- clean C54-TiSi2(001), surface Ti atom (bonded to H and 8 Si, and to As of the adsorbate; level with the adsorbate-free surface's top heavy atom) beside reacted AsH3 (split into AsH2 (on Si and Ti) and H (on Si and Ti)), adsorbed at a surface density of 0.64 × 10¹⁴ per cm²: r²SCAN+rVV10 (remark: the thin slab distorts; the surface is metastable, as it has a lower form; other products may be lower) Ti–H bond length 1.96 Å, shortest Ti–Si bond length 2.59 Å, max. Ti-Si bond distance 3.01 Å, d(Ti–As_ads) 2.66 Å
- bare TiN(100), surface Ti atom (bonded to H and 5 N; 0.1 Å above the adsorbate-free surface's top heavy atom) beside reacted EtCOOH (split into C3H5O2 (on Ti) and H (on Ti)), coverage 0.86 per nm²: r²SCAN+rVV10 (remark: other products may be lower) Ti–H bond length 1.76 Å, shortest Ti–N bond length 2.11 Å, max. Ti-N bond distance 2.22 Å